Computed values

InGaAs2, (110) film, about 8 Å thick, with Sb for the outermost As | r2SCAN meta-GGA | electron affinity 3.79 eV
LuAgTe2 (space group P-421m), (100) surface, 6.9 Å film | WC | electron affinity 3.88 eV
ferruccite (NaBF4) (space group Cmcm), (100) surface, 3.4 Å film | DFT (PBEsol) | electron affinity 1.54 eV
orthorhombic CdTe (space group Pnma), (001) surface, 15.3 Å film | HSE06 hybrid DFT | electron affinity 3.82 eV [lab value: CdTe (cubic, F-43m): electron affinity 4.28 eV]